## Cs₂LiNaSe₂ in P-4m2
PBEsol results
calculated lowest direct bandgap: 2.401 eV

## ZnIn3AsTe4 in P1
HSE06 results
calculated band-gap energy: 1.5 eV